Calculated properties

compound; case; functional; remark; result
(2×1)-reconstructed silicon (100) surface with one fluorine atom bonded to each dimer atom; recoil ejection of SiF from the surface, 1.18 nm² cell, 0 K, one simulation of a 8.553 eV kick along the outward normal to the whole SiF unit, which is anchored by 3 Si-Si bonds and whose Si sits 1.51 Å below the top atom; r2SCAN molecular dynamics; -; "force pulling the SiF back (at 101.93 fs) 0.59 eV/Å; force pulling the SiF back (at 124.7 fs) 0.40 eV/Å"
silylated alpha-cristobalite SiO₂ (101) surface, 2.4 O-SiMe3 and 2.4 OH per square nanometer; etch step (*O)Si(CH3)3 + HF(g) → *OH + SiF(CH3)3(g) (HF breaking the last Si-O back bond), cell area 1.63 nm²; RPBE//r2SCAN+rVV10; not checked against measurements; "adsorption energy before reaction (negative if bound) 0.02 eV; reaction energy (from the separated reactants to the separated products) -1.51 eV; reaction energy (from the separated reactants to the separated products, at the best site found) -1.61 eV; reaction energy (from the separated reactants to the adsorbed products, before desorption) -1.34 eV; desorption energy of the gaseous product -0.17 eV"
clean Mo(110) surface; "reaction Hf(NMe2)4 → Hf(NMe2)3* + NMe2* (Hf(NMe2)4 = tetrakis(dimethylamido)hafnium) at a full inhibitor layer of pyridine (bound by pyridine → C5H4N* + ½ H2; 4.6 per nm²), 1.54 nm² supercell, gas pressure 10 Pa"; transition-state theory on rev-vdW-DF2//r2SCAN+rVV10; "not checked against measurements; a higher saddle may lie on the way; with estimated vibrations"; log10 of the rate constant of the reaction from the adsorbed state in s⁻¹ (250 °C) -27.2
amorphous InGaZnO4 (cooled at 3 K/ps); "O atom (bonded to 2 Ga and 1 Zn; 3.98 Å from the defect) at interstitial H (charge -1; as H on metal; nearest metals Ga at 1.7 Å, Zn at 1.9 Å, Ga at 2.4 Å, Ga at 2.6 Å and Ga at 3.2 Å)"; r2SCAN; "not checked against measurements; a learned potential made the glass; usually not the lowest form at this charge; without the cell's charged background, about 0.2 eV higher per unit of positive charge; with the core hole its sign may differ"; "initial-state O 1s binding-energy shift (relative to its element's mean in the defect-free film) 0.02 eV; initial-state O 1s binding-energy shift (relative to the same atom without the defect) -0.09 eV"
tetragonal HfO₂ (P42/nmc); in-plane lattice fixed to the polar phase's (001) plane at -3% biaxial strain, most stable orientation of this phase; r2SCAN+rVV10; this method missed its lab check; "mean static permittivity (at fixed strain) 52.1; static permittivity normal to the film (at fixed strain, with its fourfold axis along the film's normal) 16.3; lowest principal static permittivity (at fixed strain) 16.3; middle principal static permittivity (at fixed strain) 60.0; highest principal static permittivity (at fixed strain) 79.9"
SiH3(NiPr2) adsorbed on Ru(0001), with a quarter layer of O in hcp hollows (2×2); coverage 0.99 per nm², intact; r2SCAN+rVV10; at best metastable, as a reacted form is lower in r2SCAN+rVV10; "deformation energy of the surface 0.04 eV; deformation energy of the adsorbate 0.26 eV; interaction energy of the deformed adsorbate and surface -1.88 eV; nonlocal dispersion term of the adsorption energy -0.62 eV"
intermediate in the aqueous cleavage of the Si-O bond of Si(OH)2-O in the ring Si(OH)2O(SiH2O)4 (a cluster model of SiO2) by OH⁻; "3 further explicit waters, etchant at 1 mol/L, associative path; at this point: adduct"; B3LYP-D4/C-PCM; -; Si-O distance (bond to the leaving group) 1.795 Å